MACE-MPA-0 (machine-learned potential) gives ScFeO3 (space group R-3c) (remark: without LO-TO splitting) a highest optical phonon frequency at Γ of 564 cm^-1.
PET-MAD-S 1.6 (machine-learned potential) predicts that Ti2V2Cu3 (space group P3m1) (remark: without LO-TO splitting) has a highest optical phonon frequency at Γ of 341 cm^-1.
SevenNet-0 (machine-learned potential) gives Ca2GdIr (space group Cmcm) (remark: without LO-TO splitting) a highest optical phonon frequency at Γ of 174 cm^-1.
PET-MAD-S 1.6 (machine-learned potential) gives Ag3Au3Sn2 (space group R3m) (remark: without LO-TO splitting) a highest optical phonon frequency at Γ of 128 cm^-1.
DFT-PBEsol gives Lu6Cu2ZnAg3 (space group I4mm) (remark: without LO-TO splitting) a highest optical phonon frequency at Γ of 135 cm^-1.
PET-OMAD-S (machine-learned potential) gives TiMoCN (space group P4/mmm) (remark: without LO-TO splitting) a highest optical phonon frequency at Γ of 619 cm^-1.
PET-OMat-S (machine-learned potential) predicts that C15 YNi2 (remark: without LO-TO splitting) has a highest optical phonon frequency at Γ of 254 cm^-1.
PET-MAD-S 1.6+D3(BJ) (machine-learned potential) predicts that C22H14N2 (space group P21/c) (P = 4.5 GPa) (remark: without LO-TO splitting) has a highest optical phonon frequency at Γ of 3559 cm^-1.
MACE-MPA-0 (machine-learned potential) predicts that PdCu4In (space group F-43m) (remark: without LO-TO splitting) has a highest optical phonon frequency at Γ of 310 cm^-1.
EAM (force field) predicts that Pd5Pt4 (space group C2/m) (remark: without LO-TO splitting) has a highest optical phonon frequency at Γ of 204 cm^-1.
MEAM (force field) gives Fe3Mn2 (space group I4/mmm) (remark: without LO-TO splitting) a highest optical phonon frequency at Γ of 267 cm^-1.
MACE-MPA-0 (machine-learned potential) gives CoAu2SnIn (space group P3m1) (remark: without LO-TO splitting) a highest optical phonon frequency at Γ of 181 cm^-1.